Computed values

crystal & space group & method & volume [Å³ per atom] \\
\hline
MgSi & P-1 & r²SCAN & 18.8 \\
Rb2SnF6 & P-3m1 & r²SCAN & 16.8 \\